Computed values

CdHfSi2O7 (C2) by LAK → theoretical bandgap 4.39 eV
cobalt metastannate (R-3) by r²SCAN → theoretical bandgap 0.77 eV
intermetallic Zn2GaMg (Pmma) by HSE12s+SOC → theoretical bandgap 0.00 eV
La4PtPS2 (P2/m) by HSE06 → theoretical bandgap 0.00 eV
C2H6Mg (P2_1/c) by HSE06+D3 → theoretical bandgap 4.88 eV
trimethylamine borane (R3m), under an applied pressure of 3 GPa by r2SCAN+D3(BJ) → theoretical bandgap 7.15 eV
C6H18Si2S (C2/c) by PBE0 → theoretical bandgap 6.67 eV
Sc2Te3 (R-3c) by LDA → theoretical bandgap 0.32 eV
sodium disulfide (Cmce), +2.25% [100]/[010] shear strain by PBE0 → theoretical bandgap 3.67 eV
Hf2TiSSe5 (P3m1) by r2SCAN+D3(BJ) → theoretical bandgap 0.18 eV
Ca3Sc2O7 (I4/mmm) by r²SCAN → theoretical bandgap 0.00 eV
intermetallic Pd8Zn2Bi (C2/m) by WC → theoretical bandgap 0.00 eV